PBE+D3(BJ) gives the hafnium platinum sulfide HfPtS₄ (P2/m, #10) a directionally averaged hole effective mass (harmonic mean) of 0.562 m_e.
DFT (PBEsol) predicts that ordered In₀.₅Sc₀.₅N (P3m1, #156) (at a pressure of 9 GPa) has a lowest q = 0 optical phonon frequency ν_opt (minus sign if imaginary) of 166.9 cm⁻¹.